Within r²SCAN+rVV10, Zr3TaSe8 (space group R-3m, rhombohedral) is found to have an average net Bader charge per Zr atom of 1.98 e, an average net Bader charge per Ta atom of 1.87 e and an average net Bader charge per Se atom of -0.98 e.
Within r²SCAN+U shifted to the HSE06 gap, Li4FeCr3O8 (space group C2/m, monoclinic) is found to have a lowest photon energy with direct absorption coefficient α_dir ≥ 1 μm⁻¹ of 3.51 eV, a calculated E_onset − Eg of 0.01 eV, a lowest photon energy with direct absorption coefficient α_dir ≥ 10 μm⁻¹ of 3.69 eV, an α at 589 nm (direct transitions only) of 0.00 per μm and a limiting efficiency of a 0.5-micrometre-thick solar cell based on the direct absorption spectrum of 1.2 %.
NdNi9Si2 (space group I4_1/amd, tetragonal) was studied in r²SCAN, where its incompressibility equals 186 GPa.
C6H14ClGdN10O7 (space group P-1, triclinic) was studied in r²SCAN+rVV10, where its Cl quadrupolar coupling magnitude equals 2.94 MHz and its frequency of the uppermost Cl NQR line equals 1.60 MHz.
C10H18P2Pb (space group C2/c) was studied in r²SCAN + spin-orbit coupling, where its valence-band spin splitting Δv equals 0.00 meV, its spin-splitting parameter α of the valence band equals 0.00 eV Å, its conduction band spin-splitting energy equals 0.00 meV and its linear spin-splitting coefficient of the conduction band equals 0.00 eV Å.
Within r²SCAN+rVV10, La6P3OS2 (space group C2/m, monoclinic) is found to have a Vzz at the O nucleus of 0.81 ×10²¹ V/m², an EFG asymmetry parameter η at the O site of 0.83, an O quadrupolar coupling magnitude of 0.499 MHz, a frequency of the uppermost O NQR line of 0.136 MHz, a Vzz at the S nucleus of -1.00 ×10²¹ V/m² and an EFG asymmetry parameter η at the S site of 0.31.
Within r²SCAN, Sc5Mg2Ir2Au (space group P4/mbm, tetragonal) is found to have an imaginary part of the dielectric constant due to interband transitions at 0.5 eV of 58, an imaginary part of the dielectric constant due to interband transitions at 0.75 eV of 45, an imaginary part of the dielectric constant due to interband transitions at 1 eV of 38, an imaginary part of the dielectric constant due to interband transitions at 1.25 eV of 30, an imaginary part of the dielectric constant due to interband transitions at 1.5 eV of 28 and an imaginary part of the dielectric constant due to interband transitions at 2 eV of 16.
C24H16Cl4Cu2FeN8 (space group P-1, triclinic) was studied in r²SCAN+rVV10, where its energy above the convex hull equals 336 meV atom⁻¹, its cohesive energy Ec equals 5.06 eV per atom and its crystallographic density Dx equals 1.98 g/cm³.
Within r²SCAN+rVV10, acetic acid (C2H4O2) (space group Pna2_1, orthorhombic) is found to have an incompressibility of 12 GPa.
MgHfZnSn (space group Pmmm, orthorhombic) was studied in r²SCAN, where its imaginary part of the dielectric constant due to interband transitions at 0.5 eV equals 22, its imaginary part of the dielectric constant due to interband transitions at 0.75 eV equals 19, its imaginary part of the dielectric constant due to interband transitions at 1 eV equals 16, its imaginary part of the dielectric constant due to interband transitions at 1.25 eV equals 18, its imaginary part of the dielectric constant due to interband transitions at 1.5 eV equals 18 and its imaginary part of the dielectric constant due to interband transitions at 2 eV equals 21.
Ag2Nb2(P2O7)3 (space group P6_3/m, hexagonal) was studied in r²SCAN, where its E_f equals -2.27 eV per atom.
Within r²SCAN, Mg2Zn5Ga3 (space group Ibam) is found to have a mean atoms-in-molecules (AIM) basin volume for Mg of 7.4 Å³, a mean atoms-in-molecules (AIM) basin volume for Zn of 18.1 Å³ and a mean atoms-in-molecules (AIM) basin volume for Ga of 22.0 Å³.